First-principles data

* monoclinic HfO2 in P21/c, Ca on Hf's site next to interstitial Li, charge 0, spin 1/2, about C1 symmetry, nucleus: Hf with 7 O at 2.04 to 2.24 Å, 3.43 Å from the atom with the most spin: r²SCAN on HSE06 geometries (remark: this charge is never the stable one) net spin on the atom (in its Voronoi cell) -0.004 electrons